RuAu7 (I4/mmm) | HSE12s | calculated band gap 0.0 eV
GeSb6S10 (R-3m, #166), -1.5% (0001) biaxial strain | r²SCAN+rVV10 | energy relative to the unstrained cell 4.160 meV/atom | mean in-plane stress, positive in tension -1.853 GPa
Mn23B2C4 (Imm2) | DFT-PBE | volume 10 Å³ per atom
BaRh2Sn (R-3m, #166) | DFT (r2SCAN) | density of states within about 0.2 eV of the Fermi level 0.684 states/eV per atom | mean Fermi velocity 4.475 10⁵ m/s
C5H4N2O3S2 (P-1, #2), under 1 GPa | HSE12s | calculated band gap 2.9 eV
KVSe2O8 (C2/m) | hybrid DFT (HSE06) | net magnetic moment 0.2 μB per atom
CaYCo2Ga (Imm2) | MS1 | density of states within about 0.2 eV of the Fermi level 0.700 states/eV per atom
V5InC2 (Immm, #71) | HSEsol | calculated band gap 0.0 eV
TiCoCuIr (F-43m, #216) | revTPSS | calculated band gap 0.0 eV
TiZr3S4Se4 (P3m1) | HSEsol | calculated band gap 0.8 eV
MnPd8 (I4/mmm), -1.5% biaxial strain in the (110) plane | DFT-PBEsol | density of states within about 0.2 eV of the Fermi level 1.387 states/eV per atom | spin polarisation near the Fermi level 14.17 % | largest spin moment on one atom 3.844 μB | energy relative to the unstrained cell 3.543 meV/atom | mean in-plane stress, positive in tension -2.765 GPa
Ca4NiSe6 (R-3c, #167) | SCAN+rVV10 | formation energy -1.6 eV per atom
Sr2ZrNi3Sb4 (P-4m2, #115) | MACE-MPA-0 (machine-learned potential) | lowest optical phonon at the zone centre (negative if imaginary) 22.35 cm⁻¹
Ni3In2Te2 (C2/m, #12), +1.5% (100) biaxial strain | DFT (r2SCAN) | density of states within about 0.2 eV of the Fermi level 0.482 states/eV per atom | energy relative to the unstrained cell 3.057 meV/atom | mean in-plane stress, positive in tension 1.708 GPa
Mg8TiSi3Se16 (Pm) | GW (G0W0 from r²SCAN) | calculated band gap 3.2 eV
NbNO2F6 (C2/m, #12), under 1.5 GPa | r²SCAN+D3(BJ) (remark: doubtful) | volume 12 Å³ per atom
BaCoO2 (Cmme, #67), -1.5% (010) biaxial strain | hybrid DFT (HSE06) | largest spin moment on one atom 2.599 μB
Mn2IrCo3Ga2 (P-4m2) | DFT (r2SCAN) | volume 12 Å³ per atom
CS2 (P4_2/mnm, #136) | HSE06+D3 | calculated band gap 4.1 eV
Ti4PbSb (P-6m2) | DFT (r2SCAN) | formation energy -0.3 eV per atom
MnAu5Sb (P4/mmm) | DFT (LDA) | elastic constant C13 118.0 GPa | elastic constant C33 163.2 GPa | elastic constant C44 33.88 GPa | largest spin moment on one atom 4.012 μB | magnetocrystalline anisotropy (positive for an easy axis) -0.150 meV/atom | magnetocrystalline anisotropy per volume (positive for an easy axis) -1.311 MJ/m³
NpP (Pm-3m, #221) | DFT (r2SCAN) (remark: doubtful; without LO-TO splitting) | highest zone-center phonon frequency 153 cm⁻¹
Sc3As2S (P6_3/mmc, #194) | DFT-PBEsol | formation energy -1.6 eV per atom
Pb2Sn6Se7S (Cm, #8), -2% (010) biaxial strain | r²SCAN+rVV10 | hole mass (harmonic mean over directions) 0.146 m_e | energy relative to the unstrained cell 4.278 meV/atom | mean in-plane stress, positive in tension -1.277 GPa